DFT results

rutile SnO2 in P42/mnm, tetragonal, mercury at the tin position, charge +1, spin 1/2, about C2h symmetry, nucleus: Sn with 6 O at 2.04 to 2.13 Å, 3.88 Å from the atom with the most spin, mean of 2 alike by r2SCAN on HSE06 geometries (remark: the isotropic part lacks core polarization) -> isotropic ¹¹⁹Sn hyperfine coupling a 24.5 MHz, axial ¹¹⁹Sn hyperfine coupling b (A∥ = a + 2b) -0.66 MHz